First-principles data

Zr6PdBi2 (P-62m, no. 189)
functional: DFT (r2SCAN)
ΔHf: -0.47 eV/atom